Calculated properties

compound & symmetry & system & method & result \\
\hline
diiron phosphide(001) & Pnma & 12.9 Å thick & HSE06 hybrid DFT & density of states within about 0.2 eV of the Fermi level 0.209 states/eV per atom; spin polarisation near the Fermi level 22.77 %; largest spin moment on one atom 2.962 μB \\
Ni$_2$Ti$_4$P$_3$ & Amm2 & neutral Ti vacancy (site 3 of 3), 36-site supercell & r2SCAN meta-GGA & density of states within about 0.4 eV of the Fermi level 0.594 states/eV per atom \\
Sc4Ga2CN & P-3m1 & - & SG4 & density of states within about 0.4 eV of the Fermi level 0.556 states/eV per atom \\
SnTi$_3$C(100) & P4/mbm & 11.8 Å thick & DFT-LDA & density of states within about 0.2 eV of the Fermi level 1.061 states/eV per atom \\